Formula & Case & Method & Remark & E − 0.125 E(perovskite BaTiO$_3$) − 0.875 E(perovskite BaSnO$_3$) [meV per formula unit] \\
\hline
Sn-doped BaTiO$_3$ perovskite (7 Sn replacing Ti per 8 f.u.) & one quasi-random cell, stress-free & DFT (LDA) & not checked against measurements & -3.6 \\